Task: estimate the r2SCAN+rVV10 result for a neutral C interstitial defect (Cᵢ) in HfNi₂Si₃ (space group C2/m, No. 12) (relative to the pure elements, supercell of 48 atoms).
Answer: ΔEf 2.23 eV

Task: estimate the WC result for a neutral vacancy on the Te sublattice (VTe) (site 4 of 5) in ordered ZnSe₀.₁₂₅Te₀.₈₇₅ (space group Cm, No. 8) (relative to the pure elements, supercell of 32 atoms) (remark: doubtful: it includes the strain energy of another functional's geometry).
Answer: ΔEf 3.11 eV

Task: estimate the GGA-PBEsol result for a neutral K vacancy (site 1 of 2) in K2TiNbO6 (space group P4mm) (30-atom cell, from the pure elements).
Answer: ΔEf 4.65 eV

Task: estimate the r2SCAN+D3(BJ)-ATM result for a neutral vacancy on the Ir sublattice (VIr) in Nb₈Ir (space group Fmmm, No. 69) (36-atom supercell, Nb-rich conditions).
Answer: ΔEf 3.35 eV